First-principles data

Calculations on LaNiP [P6_3/mmc] with PBE yield a volume of 19.3 Å³ per atom.

Calculations on M-dysprosium tantalate with r²SCAN yield an energy of formation of -3.58 eV per atom.